Computed values

O interstitial near the amorphous Al2O3/amorphous SiO2 interface, within the a-SiO2 film, 0.7 Å away from interface no. 2, (1 Al, 1 Si)-coordinated at net charge +1, (1 Al, 1 Si)-coordinated at net charge -2 by hybrid DFT (HSE06) (remark: one site in one model; the defect moves or rebonds away from this site; this method missed its lab check; includes rebonding) => vertical CTL (+1 → 0) referenced to the VBM of a-Al2O3 2.71 eV, reorganisation energy released in charge state 0 after vertical charge transition from +1 2.41 eV, mass-weighted structural difference between the equilibrium geometries in charge states +1 and 0 14.3 amu^½ Å